Q: What does r2SCAN+rVV10 give for a shorted MIM capacitor with a wurtzite AlN(0001) dielectric and Nb(110) electrodes (8 cation planes thick, bcc Nb strained to fit the film, abrupt single-domain model, planes counted from the interface that the polarization points away from) (remark: not checked against measurements)?
A: The g(EF) for cation layer 7 is 0.0041 per eV per cation and the g(EF) for cation layer 8 is 0.023 per eV per cation.

Q: What does rev-vdW-DF2 give for the reaction cyclo[C(CF3)CHC(CF3)OSiHO]* → SiHOC(CF3)(CHC(CF3)(O))* on Cu(111) (remark: not checked against measurements)?
A: The reaction energy with each species adsorbed separately is 0.97 eV.

Q: What does rev-vdW-DF2 give for SiH3SiH2SiH2 coadsorbed with a pre-existing Cp adlayer (1.9 per nm²) on Ni/Si-terminated NiSi(111) (simulation cell of 1.54 nm² in the surface plane) (remark: this method missed its lab check on clean surfaces)?
A: The formation energy (reference species: SiH4(g), H2(g)) is -1.13 eV.

Task: estimate the rev-vdW-DF2 result for solid Li2(diglyme)(hfac)2(H2O) (molecular crystal, space group P-1, 2 formula units per primitive cell, an ordered model of a disordered crystal) (remark: this method missed its lab check on differences between like compounds; this functional's sublimation energies depend on the pseudopotentials).
Answer: ΔE_sub (static, no vibrations) 175.8 kJ/mol, molar enthalpy of sublimation at T = 298 K, taken as the electronic sublimation energy minus 2RT 170.8 kJ/mol, E(unrelaxed isolated molecule) − E(crystal per molecule) 196.5 kJ/mol and monomer relaxation energy E(optimized) − E(crystal geometry) -20.7 kJ/mol

Task: estimate the DFT (PBEsol) result for wz-AlN with Hf and compensating vacancies on 6.25% and 2.08% of the cation lattice sites, respectively ((0001)-oriented film at +3% biaxial strain, single Al44Hf3N48 special quasirandom structure) (remark: the same calculation in HSE06 missed its lab check).
Answer: theoretical energy band gap (counting any defect levels) 2.45 eV

Q: What does rev-vdW-DF2 give for TiCpNCl3 adsorbed on N/Ti-terminated TiN(100)?
A: The r(Ti–N) within the adsorbate is 1.78 Å.

Task: estimate the LDA on r2SCAN+rVV10 geometries result for the (21-30) 180° domain wall in wurtzite BN (IDB* structure, kink-kink separation 2.5 cells, kink-mediated wall motion using the existing kinks, ε_biax = -4% (⊥ polar axis)) (remark: not checked against measurements).
Answer: domain wall formation energy per unit area 1172.9 mJ/m² and domain-wall migration barrier per unit area 732.0 mJ/m²

Task: estimate the r2SCAN on r2SCAN+rVV10 geometries result for a surface Ta atom (bonded to H and 5 N; 0.5 Å below the adsorbate-free surface's top heavy atom) beside reacted HBr (split into Br (on Ta) and H (on Ta)) on structurally distorted (100)-oriented cubic TaN with a bare surface (0.65 nm⁻² coverage) (remark: the thin slab distorts; the surface is metastable, as it has a lower form; other products may be lower).
Answer: ground-state Bader charge of Ta 2.00 e and Q_Bader of Ta (final state, incl. core-hole charge) 1.46 e

Q: What does rev-vdW-DF2 on r2SCAN+rVV10 geometries give for one NH3 molecule in P-doped silica glass (PSG, atomic P/Si = 1/8, Si32P4O74 supercell) (bottleneck of one simulation cell, ring of 11 Si + 1 P + 12 O, centred 1.79 Å from the closest atom of the pristine glass, closest contact N···Si 1.94 Å) (remark: not checked against measurements; the glass is a bond-switching model)?
A: The percolation barrier for permeation through the glass, measured from the free gas is 0.11 eV and the ETS − E_min for diffusion (TS: highest point of the easiest path through the glass, min: lowest-energy site) is 0.74 eV.

Q: What does PBEsol on r2SCAN+rVV10 geometries give for a freestanding HfO2 membrane with (100) faces and 6 cation layers, derived from the polar oIII polymorph (Pca2_1) (polar axis along c, 1×2 supercell, clean surfaces, 2 Al substituting for Hf in the outermost cation layer, 1 O vacancy, both per 51 Å² supercell) (remark: the same calculation in r2SCAN+rVV10 missed its lab check; the doped film is only metastable; the doped film is only metastable with the dopants in the middle)?
A: The dopant site energy relative to the mid-film position (negative = more stable) is -1.147 eV per Al.

Task: estimate the RPBE-D3//r2SCAN+rVV10 result for Si(OEt)4 adsorbed on hydroxylated wurtzite ZnO(10-10), with 3.0 terminal OH, 3.0 bridging OH and 3.0 H2O per nm² (not dissociated, surface concentration 0.75E14 cm-2) (remark: not checked against measurements).
Answer: binding energy to the surface (negative if bound) -0.95 eV

Q: What does PBEsol on r2SCAN geometries give for dissolved Ru in Ta2N (P-31m) (rich limits set by the pure elements or spontaneous vacancies, ignoring other compounds) (remark: not checked against measurements; a lower, disordered structure isn't counted; this route is in doubt)?
A: The equilibrium Ea for interstitial diffusion from the ground-state site, Ta-rich is 5.25 eV and the equilibrium Ea for interstitial diffusion from the ground-state site, N-rich is 6.83 eV.

Q: What does r2SCAN+rVV10 with HSE06 band edges give for zirconium replacing molybdenum (Zr_Mo) in hexagonal molybdenum ditelluride?
A: The ZPL position for hole capture by a center of charge -2 is 0.68 eV, the relaxation energy E_rel (hole capture, initial charge -2) is 0.06 eV and the emission FWHM at 300 K for hole capture in charge state -2 is 0.14 eV.

Task: estimate the r2SCAN-D4//ωB97X-D3(BJ) result for the gas-phase dissociative electron attachment e⁻ + isoprene → CH2CHC(CH2)2 + H⁻ (parent molecule: 2-methyl-1,3-butadiene) (remark: not checked against measurements).
Answer: 0 K thermochemical threshold energy 2.90 eV

Task: estimate the hybrid DFT (HSE06) result for an O vacancy near the interface of SiO2 on Si0.75Ge0.25(001) strained to Si (interface 1, depth 1.8 Å into a-SiO2, 2 silicon neighbors) (remark: one site in one model; shallow levels aren't counted).
Answer: stable charge state q for EF anywhere in the Si0.75Ge0.25 band gap 0.00 e

Q: What does B3LYP-D4/C-PCM give for Ge-Ge bond oxidation by aqueous peracetic acid (Ge cluster model GeH(GeH3)(OH)-GeH3) (3 additional explicit water molecules, 1 M etchant, stepwise oxidation) (remark: this method missed its lab check; ωB97M-V's barriers for Ge and SiGe are far above those from measured etch rates)?
A: The ΔG(lower → upper point) at T = 25 °C using the barrier-determining pair from ωB97M-V is 82.0 kJ/mol.